Simulation summary

We ran r2SCAN on Li4NaNBr2 in R-3m and found that its ΔEf is -1.1 eV atom⁻¹.
We ran r2SCAN on AgCaP in Pnma and found that its ΔEf is -0.9 eV atom⁻¹.
When TlCrF3 in Pm-3m is calculated with r2SCAN, the ΔEf is -2.4 eV atom⁻¹.
When Ni2Zn4GeO8 in I4/mmm is calculated with PBEsol, the ΔEf is -1.3 eV atom⁻¹.
When Li7N2Cl in P-3m1 is calculated with r2SCANh, the ΔEf is -0.7 eV atom⁻¹.
We ran r2SCAN on TaSeBr in C2/m and found that its ΔEf is -0.9 eV atom⁻¹.
When Na2AgP in Cmcm is calculated with r2SCAN, the ΔEf is -0.4 eV atom⁻¹.
When FeCaO2 in I4_1/amd is calculated with HSE06, the ΔEf is -2.3 eV atom⁻¹.